DFT results

Q: What does DFT-r2SCAN give for a neutral Te-site vacancy (next to 2 Cd and 2 Zn) in CdZn2Te3 [C222_1, orthorhombic] (24-atom cell, from the pure elements)?
A: The ΔE_f is 2.76 eV.

Q: What does SevenNet-0 (machine-learned potential) give for neutral antisite Ti on the Au sublattice in TiPtAu [I4mm, tetragonal] (27-atom cell, from the pure elements)?
A: The ΔE_f is -0.02 eV.

Q: What does rev-vdW-DF2 give for a neutral Hf-site vacancy in HfWN [P3m1, trigonal] (27-atom cell, from the pure elements) (remark: doubtful: it includes the strain energy of another functional's geometry)?
A: The ΔE_f is 3.28 eV.

Q: What does r2SCAN+rVV10 give for a neutral O interstitial in InGaSTe [P-6m2] (32-atom cell, from the pure elements)?
A: The ΔE_f is -0.86 eV.

Q: What does DFT-r2SCAN give for a neutral Cu-site vacancy (site 1 of 3) in CoCu7 [I4/mmm, tetragonal] (32-atom cell, Cu-rich)?
A: The ΔE_f is 1.37 eV.

Q: What does DFT (LDA) give for a neutral interstitial H atom in orthorhombic Sr2Si (24-atom cell, Sr-rich) (remark: doubtful: it includes the strain energy of another functional's geometry)?
A: The ΔE_f is -0.02 eV.

Task: estimate the DFT-PBEsol result for a neutral Co-site vacancy (site 1 of 3) in Ru2RhCo3Al6 [Pm, monoclinic] (36-atom cell, from the pure elements).
Answer: ΔE_f 1.51 eV

Task: estimate the DFT-r2SCAN result for a neutral Au vacancy in La5Pd2Au [I4/mcm] (32-atom cell, from the pure elements).
Answer: ΔE_f 2.32 eV